First-principles data

LDA+U predicts that K2HfTeO6 [Fm-3m] has a lowest zone-center optical phonon frequency (negative if imaginary) of 122.3 cm^-1, a mean clamped-ion dielectric constant of 4.189, a long-wavelength refractive index n∞ averaged over polarisation directions of 2.047 and a double refraction (ne − no) of 0.000.

PBEsol gives AuAsTe4 [C2/m] (pressurized to 1.5 GPa) a near-Fermi-level density of states (DOS, window half-width ≈ 0.2 eV) of 0.467 states/eV per atom.

HSE06 predicts that HfMoGe2 [Imm2] has an average volume per atom of 18 A^3/atom.

SevenNet-0 (machine-learned potential) gives BaSrCoPdN [Imma] a formation energy per atom of -0.4 eV/atom.

r2SCAN predicts that LuSi2TaO8 [I-4m2] has a lowest zone-center optical phonon frequency (negative if imaginary) of 129.8 cm^-1, a κl,avg (300 K) of 15.96 W/(m·K), a lattice thermal conductivity perpendicular to the c axis at 300 K of 15.45 W/(m·K), a c-axis κ_lat at 300 K of 16.97 W/(m·K) and an average κL at 300 K (isotopically pure) of 15.98 W/(m·K).

r2SCAN predicts that ordered In0.4Al0.6Sb [R3m] (remark: without LO-TO splitting) has a highest Γ-point phonon frequency of 324 cm^-1.

rVV10 predicts that Nb2SbAu9 [P-3m1] has a calculated VBM–CBM gap of 0.0 eV.

HSE06+D3(BJ) gives HfTi4S4Se6 [P3m1] (under uniaxial strain of -3.6% in the [1-100] direction, other dimensions fixed) a near-Fermi-level density of states (DOS, window half-width ≈ 0.4 eV) of 0.172 states/eV per atom, a strain-induced change in total energy of 12.63 meV/atom and an applied uniaxial stress (σ > 0 for tension) of -5.603 GPa.

PBEsol predicts that CsInCl2 [C2/c] has a mh* (harmonic average over directions) of 0.984 m_0.

r2SCAN gives KLaTi2O6 [C2/m] (uniaxial strain ε = -1% along [010]) a static dielectric constant κ of 16.

SCAN+rVV10 predicts that Mg6Hf2ZrIn3 [C2/m] (pressurized to 4 GPa) has a near-Fermi-level density of states (DOS, window half-width ≈ 0.4 eV) of 0.414 states/eV per atom.

MACE-MPA-0 (machine-learned potential) gives La2InSn3Al4 [Amm2] an average volume per atom of 27 A^3/atom.

PBEsol gives epsilon-Au3In (+1.5% biaxial strain in (001), no Poisson relaxation) a near-Fermi-level density of states (DOS, window half-width ≈ 0.2 eV) of 0.321 states/eV per atom and an average of the two in-plane principal stresses (tension taken as positive) of 4.234 GPa.

r²SCAN-L gives NaBiSe2 [R3m] a calculated minimum direct energy gap of 1.502 eV.

Stillinger-Weber (force field) predicts that Cd4Zn2Se2Te3S [P1] (remark: without LO-TO splitting) has a highest Γ-point phonon frequency of 397 cm^-1.

LDA gives ScCo2ZnGe2 [P-3m1] a calculated VBM–CBM gap of 0.0 eV.